First-principles data

formula, case, functional, remark, log10 of the rate constant for crossing the barrier (in s⁻¹) at 25 °C, log10 of the rate constant for crossing the barrier (in s⁻¹) at 250 °C, log10 of the rate constant for crossing the barrier (in s⁻¹) at 600 °C
"Si(100)-(2×1) slab fully Cl-capped at the dimers, one Cl per dimer atom", "etch step (*Si)2SiCl2 → the surface without it + SiCl2(g) (SiCl2 leaving; once the site has reacted with 1 HCl), 1.18 nm² cell", transition-state theory on HSE06-D3(BJ)//r²SCAN+rVV10, r2SCAN+rVV10 missed its lab check on barriers; includes the strain of a crowded layer; the products lie above the transition state, -27.5, -9.8, -0.4